{"formula": "Li6S2HI", "sg": "C2, monoclinic", "case": "biaxially strained by -1.5% in the (001) plane", "xc": "GGA-PBEsol", "electron effective mass [m_e]": 0.45}